Simulation summary

1. MoO<sub>3</sub> (Cmcm): r2SCAN electron effective mass 0.59 m0
2. ZnIn2Se2S2 (P1): r2SCAN+rVV10 electron effective mass 0.19 m0
3. Ra<sub>2</sub>HIO<sub>6</sub> (Cm): r2SCAN electron effective mass 0.57 m0
4. C<sub>4</sub>H<sub>14</sub>Na<sub>2</sub>O<sub>9</sub>S<sub>4</sub> (Pc): r2SCAN+rVV10 electron effective mass 21.00 m0